First-principles data

hafnium carbide (HfC) (Fm-3m, #225), F_{i} defect, most stable configuration, F on the site of a displaced C atom, 6 Hf and 1 C neighboring F, host C left off lattice positions
functional: r2SCAN meta-GGA
closest F-Hf contact: 2.25 Å
closest F-C contact: 2.57 Å
F–vacancy distance (vacancy on the nearest ideal C site): 0.38 Å